[r2SCAN ΔSCF] bixbyite indium oxide, Ga at the In position neighboring interstitial H, charge +1, on the In site with 6 O at 2.13 to 2.23 Å, atom: O with 1 H at 0.99 Å, 3 In at 2.19 to 2.24 Å and 1 O at 2.57 Å, 1.0 Å from the defect (remark: such values missed their lab check): O 1s core-electron binding energy shift (ΔCEBE) relative to the pristine lattice = 2.16 eV, initial-state term of ΔEB(O 1s) (defective minus perfect crystal) = 1.42 eV, final-state term of the O 1s CLS (referenced to the defect-free bulk) = 0.74 eV
[ωB97M-V/SMD//B3LYP-D4] aqueous cleavage of the In-O bond of In(OH)2(H2O)-OGa(OH)2(H2O) (a cluster model of an oxide of In, Ga, Zn or Sn, such as IGZO or ITO) by HF2⁻, 3 further explicit waters, etchant at 1 mol/L, a path on which the metal first binds the new group (remark: this method missed its lab check; the metal has fewer neighbors than in many solids, so may react far more easily than its film; the metal may hold too few waters; ωB97M-V's barriers on metals are below measured ones; forms with a further bridge, which can be much lower, were left out): gas-phase electronic contribution to the activation free energy at 25 °C = 24.0 kJ/mol, implicit solvation contribution to the free energy barrier at 25 °C = 15.9 kJ/mol, zero-point correction to the Gibbs free energy barrier at 25 °C = 1.3 kJ/mol, thermal contribution to the activation enthalpy (excluding zero-point energy) at 25 °C = -3.3 kJ/mol, entropic contribution (−TΔS‡) to the Gibbs free energy of activation at 25 °C = 6.1 kJ/mol